{"formula": "monoclinic (P21/c) ZrO2 with Dy on 18.8% of the cation sites and compensating vacancies on 4.69% of the O sites", "case": "stress-free, one quasi-random Zr26Dy6O61 cell", "xc": "HSE06 hybrid DFT", "remark": "not checked against measurements", "shortest edge of the pseudocubic cell [Å]": 5.220, "middle edge of the pseudocubic cell [Å]": 5.233, "longest edge of the pseudocubic cell [Å]": 5.359}
{"formula": "tetragonal (P42/nmc) Hf0.5Zr0.5O2 with La on 3.12% of the cation sites, Y on 3.12% of the cation sites and compensating vacancies on 1.56% of the O sites", "case": "stress-free, one quasi-random Hf15Zr15LaYO63 cell", "xc": "HSE06 hybrid DFT", "remark": "not checked against measurements; the tetragonal cell is distorted, and is tetragonal only on average", "shortest edge of the pseudocubic cell [Å]": 5.101, "middle edge of the pseudocubic cell [Å]": 5.109, "longest edge of the pseudocubic cell [Å]": 5.218}
{"formula": "ZrO2:Al,Gd (antipolar Pbca, Al = 3.12% of cations, Gd = 3.12% of cations, compensating V_O = 1.56% of O sites)", "case": "σ = 0, single SQS configuration, Zr30AlGdO63", "xc": "r²SCAN+rVV10", "remark": "not checked against measurements", "shortest edge of the pseudocubic cell [Å]": 5.039, "middle edge of the pseudocubic cell [Å]": 5.094, "longest edge of the pseudocubic cell [Å]": 5.254}
{"formula": "Pca2₁ HfO2 with 6.25% Ti on the cation sites", "case": "lattice-matched to the polar phase's (001) plane under +3% biaxial strain, own minimum-energy orientation, cation disorder from a single Hf30Ti2O64 SQS", "xc": "r2SCAN meta-GGA", "remark": "not checked against measurements", "shortest edge of the pseudocubic cell [Å]": 4.953, "middle edge of the pseudocubic cell [Å]": 5.161, "longest edge of the pseudocubic cell [Å]": 5.399}
{"formula": "antipolar orthorhombic (Pbca) ZrO2 with Ti on 6.25% of the cation sites", "case": "clamped to the polar phase's (001) plane at -3% biaxial strain, in its own lowest orientation, one quasi-random Zr30Ti2O64 cell", "xc": "r²SCAN+rVV10", "remark": "not checked against measurements", "shortest edge of the pseudocubic cell [Å]": 4.889, "middle edge of the pseudocubic cell [Å]": 5.106, "longest edge of the pseudocubic cell [Å]": 5.281}
{"formula": "Hf0.5Zr0.5O2, o-phase, Pbca, antipolar", "case": "lattice-matched to the polar phase's (111) plane under +2% biaxial strain, own minimum-energy orientation, cation disorder from a single Hf16Zr16O64 SQS", "xc": "r²SCAN+rVV10", "remark": "not checked against measurements", "shortest edge of the pseudocubic cell [Å]": 5.067, "middle edge of the pseudocubic cell [Å]": 5.103, "longest edge of the pseudocubic cell [Å]": 5.285}
{"formula": "monoclinic (P21/c) HfO2 with Gd on 3.12% and Sc on 3.12% of cation sites and compensating vacancies on 1.56% of O sites", "case": "σ = 0, single SQS configuration, Hf30GdScO63", "xc": "r2SCAN meta-GGA", "remark": "not checked against measurements", "shortest edge of the pseudocubic cell [Å]": 5.131, "middle edge of the pseudocubic cell [Å]": 5.194, "longest edge of the pseudocubic cell [Å]": 5.296}
{"formula": "Fe-doped antipolar orthorhombic Pbca HfO2 with 6.25% Fe on the cation sites and 1.56% charge-compensating O vacancies on the O sites", "case": "σ = 0, single SQS configuration, Hf30Fe2O63", "xc": "DFT-LDA", "remark": "not checked against measurements", "shortest edge of the pseudocubic cell [Å]": 4.942, "middle edge of the pseudocubic cell [Å]": 5.004, "longest edge of the pseudocubic cell [Å]": 5.159}
{"formula": "gallium and tantalum co-doped ZrO2, monoclinic P21/c polymorph, 12.5% and 12.5% of cation sites respectively", "case": "σ = 0, single SQS configuration, Zr24Ga4Ta4O64", "xc": "DFT-LDA", "remark": "not checked against measurements", "shortest edge of the pseudocubic cell [Å]": 5.037, "middle edge of the pseudocubic cell [Å]": 5.092, "longest edge of the pseudocubic cell [Å]": 5.240}
{"formula": "(Sc, Ta)-codoped t-Hf0.5Zr0.5O2 (P42/nmc) with dopants on 6.25% and 6.25% of cation sites, respectively", "case": "σ = 0, single SQS configuration, Hf14Zr14Sc2Ta2O64", "xc": "DFT-LDA", "remark": "not checked against measurements", "shortest edge of the pseudocubic cell [Å]": 5.009, "middle edge of the pseudocubic cell [Å]": 5.013, "longest edge of the pseudocubic cell [Å]": 5.107}
{"formula": "tetragonal (P42/nmc) ZrO2 with Ce on 6.25% of the cation sites", "case": "clamped to the polar phase's (111) plane at -1% biaxial strain, in its own lowest orientation, one quasi-random Zr30Ce2O64 cell", "xc": "r²SCAN+rVV10", "remark": "not checked against measurements", "shortest edge of the pseudocubic cell [Å]": 5.091, "middle edge of the pseudocubic cell [Å]": 5.096, "longest edge of the pseudocubic cell [Å]": 5.218}
{"formula": "O-deficient, K-doped monoclinic ZrO2 (P21/c), 6.25% of cation sites holding K and 4.69% of O sites empty for charge neutrality", "case": "σ = 0, single SQS configuration, Zr30K2O61", "xc": "DFT (PBEsol)", "remark": "not checked against measurements", "shortest edge of the pseudocubic cell [Å]": 5.117, "middle edge of the pseudocubic cell [Å]": 5.234, "longest edge of the pseudocubic cell [Å]": 5.325}
{"formula": "tetragonal (P42/nmc) HfO2 with Sm on 12.5% of the cation sites and compensating vacancies on 3.12% of the O sites", "case": "stress-free, one quasi-random Hf28Sm4O62 cell", "xc": "DFT-LDA", "remark": "not checked against measurements; the tetragonal cell is distorted, and is tetragonal only on average; nearer to cubic than to tetragonal", "shortest edge of the pseudocubic cell [Å]": 5.067, "middle edge of the pseudocubic cell [Å]": 5.081, "longest edge of the pseudocubic cell [Å]": 5.082}
{"formula": "lanthanum and phosphorus co-doped Hf0.5Zr0.5O2, monoclinic P21/c polymorph, 6.25% and 6.25% of cation sites respectively", "case": "σ = 0, single SQS configuration, Hf14Zr14La2P2O64", "xc": "HSE06 hybrid DFT", "remark": "not checked against measurements", "shortest edge of the pseudocubic cell [Å]": 5.184, "middle edge of the pseudocubic cell [Å]": 5.231, "longest edge of the pseudocubic cell [Å]": 5.390}
{"formula": "non-polar orthorhombic (Pbcn) HfO2 with Si on 6.25% of the cation sites, with the dopants filling adjacent cation planes in turn, normal to the polar phase's b axis", "case": "fully relaxed Hf30Si2O64 supercell", "xc": "r²SCAN+rVV10", "remark": "not checked against measurements", "shortest edge of the pseudocubic cell [Å]": 4.865, "middle edge of the pseudocubic cell [Å]": 5.145, "longest edge of the pseudocubic cell [Å]": 5.651}
{"formula": "monoclinic P21/c ZrO2 doped with 12.5% Ce on the cation sites", "case": "lattice-matched to the polar phase's (111) plane under +2% biaxial strain, own minimum-energy orientation, cation disorder from a single Zr28Ce4O64 SQS", "xc": "DFT (PBEsol)", "remark": "not checked against measurements", "shortest edge of the pseudocubic cell [Å]": 5.022, "middle edge of the pseudocubic cell [Å]": 5.158, "longest edge of the pseudocubic cell [Å]": 5.374}
{"formula": "Hf0.5Zr0.5O2 + 6.25 at.% Ti (cation basis), orthorhombic Pbca, antipolar", "case": "lattice-matched to the polar phase's (111) plane under -3% biaxial strain, own minimum-energy orientation, cation disorder from a single Hf15Zr15Ti2O64 SQS", "xc": "DFT (PBEsol)", "remark": "not checked against measurements", "shortest edge of the pseudocubic cell [Å]": 4.949, "middle edge of the pseudocubic cell [Å]": 4.987, "longest edge of the pseudocubic cell [Å]": 5.162}
{"formula": "tetragonal (P42/nmc) Hf0.5Zr0.5O2 with Mn on 3.12% of the cation sites and compensating vacancies on 1.56% of the O sites", "case": "stress-free, one quasi-random Zr16Hf15MnO63 cell", "xc": "DFT-LDA", "remark": "not checked against measurements", "shortest edge of the pseudocubic cell [Å]": 5.019, "middle edge of the pseudocubic cell [Å]": 5.019, "longest edge of the pseudocubic cell [Å]": 5.096}
{"formula": "Mg-substituted polar orthorhombic ZrO2 with Mg on 3.12% of cation sites and 1.56% of the O sites vacant to compensate it", "case": "lattice-matched to the polar phase's (001) plane under +2% biaxial strain, own minimum-energy orientation, cation disorder from a single Zr31MgO63 SQS", "xc": "r²SCAN+rVV10", "remark": "not checked against measurements", "shortest edge of the pseudocubic cell [Å]": 5.002, "middle edge of the pseudocubic cell [Å]": 5.160, "longest edge of the pseudocubic cell [Å]": 5.367}
{"formula": "monoclinic (P21/c) ZrO2 with La on 12.5% and Ce on 6.25% of cation sites and compensating vacancies on 3.12% of O sites", "case": "σ = 0, single SQS configuration, Zr26La4Ce2O62", "xc": "HSE06 hybrid DFT", "remark": "not checked against measurements", "shortest edge of the pseudocubic cell [Å]": 5.243, "middle edge of the pseudocubic cell [Å]": 5.275, "longest edge of the pseudocubic cell [Å]": 5.382}
{"formula": "monoclinic (P21/c) Hf0.5Zr0.5O2 with Ca on 3.12% of the cation sites and compensating vacancies on 1.56% of the O sites", "case": "clamped to the polar phase's (111) plane at 0% biaxial strain, in its own lowest orientation, one quasi-random Zr16Hf15CaO63 cell", "xc": "DFT (PBEsol)", "remark": "not checked against measurements; the monoclinic phase is strongly distorted", "shortest edge of the pseudocubic cell [Å]": 5.073, "middle edge of the pseudocubic cell [Å]": 5.173, "longest edge of the pseudocubic cell [Å]": 5.394}
{"formula": "antipolar Pbca phase of ZrO2 with Gd and Nb substituted on 3.12% and 3.12% of the cation sites, respectively", "case": "σ = 0, single SQS configuration, Zr30GdNbO64", "xc": "DFT-LDA", "remark": "not checked against measurements", "shortest edge of the pseudocubic cell [Å]": 4.992, "middle edge of the pseudocubic cell [Å]": 5.036, "longest edge of the pseudocubic cell [Å]": 5.215}
{"formula": "tetragonal HfO2:Sn (P42/nmc, Sn at 3.12% of cations)", "case": "σ = 0, single SQS configuration, Hf31SnO64", "xc": "DFT (PBEsol)", "remark": "not checked against measurements", "shortest edge of the pseudocubic cell [Å]": 5.047, "middle edge of the pseudocubic cell [Å]": 5.047, "longest edge of the pseudocubic cell [Å]": 5.174}
{"formula": "monoclinic (P21/c) HfO2 with Sc on 6.25% of the cation sites and F on 3.12% of the anion sites", "case": "stress-free, one quasi-random Hf30Sc2O62F2 cell", "xc": "DFT-LDA", "remark": "not checked against measurements", "shortest edge of the pseudocubic cell [Å]": 5.054, "middle edge of the pseudocubic cell [Å]": 5.133, "longest edge of the pseudocubic cell [Å]": 5.220}
{"formula": "P21/c Hf0.5Zr0.5O2 co-doped with 3.12% La on the cation sublattice and 1.56% F on the anion sublattice", "case": "σ = 0, single SQS configuration, Zr16Hf15LaO63F", "xc": "DFT (PBEsol)", "remark": "not checked against measurements", "shortest edge of the pseudocubic cell [Å]": 5.137, "middle edge of the pseudocubic cell [Å]": 5.210, "longest edge of the pseudocubic cell [Å]": 5.299}
{"formula": "P21/c Hf0.5Zr0.5O2 co-doped with 6.25% V on the cation sublattice and 3.12% N on the anion sublattice", "case": "σ = 0, single SQS configuration, Hf15Zr15V2O62N2", "xc": "DFT-LDA", "remark": "not checked against measurements", "shortest edge of the pseudocubic cell [Å]": 5.061, "middle edge of the pseudocubic cell [Å]": 5.135, "longest edge of the pseudocubic cell [Å]": 5.224}
{"formula": "charge-compensated Pb-doped tetragonal ZrO2 (P42/nmc) with Pb on 6.25% of cation sites and vacancies on 3.12% of O sites", "case": "σ = 0, single SQS configuration, Zr30Pb2O62", "xc": "DFT-LDA", "remark": "not checked against measurements", "shortest edge of the pseudocubic cell [Å]": 5.066, "middle edge of the pseudocubic cell [Å]": 5.093, "longest edge of the pseudocubic cell [Å]": 5.094}
{"formula": "charge-compensated Ga-doped tetragonal ZrO2 (P42/nmc) with Ga on 12.5% of cation sites and vacancies on 3.12% of O sites", "case": "lattice-matched to the polar phase's (111) plane under +2% biaxial strain, own minimum-energy orientation, cation disorder from a single Zr28Ga4O62 SQS", "xc": "r²SCAN+rVV10", "remark": "not checked against measurements; the tetragonal cell is distorted, and is tetragonal only on average", "shortest edge of the pseudocubic cell [Å]": 5.105, "middle edge of the pseudocubic cell [Å]": 5.108, "longest edge of the pseudocubic cell [Å]": 5.230}
{"formula": "tetragonal (P42/nmc) HfO2 with La on 6.25% of the cation sites and Mo on 3.12% of the cation sites", "case": "stress-free, one quasi-random Hf29La2MoO64 cell", "xc": "HSE06 hybrid DFT", "remark": "not checked against measurements; the tetragonal cell is distorted, and is tetragonal only on average", "shortest edge of the pseudocubic cell [Å]": 5.118, "middle edge of the pseudocubic cell [Å]": 5.134, "longest edge of the pseudocubic cell [Å]": 5.231}
{"formula": "Sc-substituted polar orthorhombic Hf0.5Zr0.5O2 with Sc on 6.25% of cation sites and 1.56% of the O sites vacant to compensate it", "case": "lattice-matched to the polar phase's (111) plane under 0% biaxial strain, own minimum-energy orientation, cation disorder from a single Hf15Zr15Sc2O63 SQS", "xc": "r2SCAN meta-GGA", "remark": "not checked against measurements", "shortest edge of the pseudocubic cell [Å]": 5.058, "middle edge of the pseudocubic cell [Å]": 5.087, "longest edge of the pseudocubic cell [Å]": 5.253}
{"formula": "tungsten-doped tetragonal Hf0.5Zr0.5O2 (P42/nmc), 6.25% of cation sites occupied by W, with compensating vacancies on 3.12% of cation sites", "case": "σ = 0, single SQS configuration, Zr15Hf14W2O64", "xc": "DFT (PBEsol)", "remark": "not checked against measurements; the tetragonal cell is distorted, and is tetragonal only on average", "shortest edge of the pseudocubic cell [Å]": 5.068, "middle edge of the pseudocubic cell [Å]": 5.077, "longest edge of the pseudocubic cell [Å]": 5.200}
{"formula": "monoclinic (P21/c) HfO2", "case": "clamped to the polar phase's (111) plane at -3% biaxial strain, in its own lowest orientation", "xc": "r²SCAN+rVV10", "remark": "not checked against measurements; the monoclinic phase is strongly distorted", "shortest edge of the pseudocubic cell [Å]": 5.005, "middle edge of the pseudocubic cell [Å]": 5.126, "longest edge of the pseudocubic cell [Å]": 5.322}